Calculated properties

Compound; Symmetry; Theory; Net magnetic moment [μB/atom]
Ga2InNO3; No. 12; HSE06 hybrid DFT; 0.00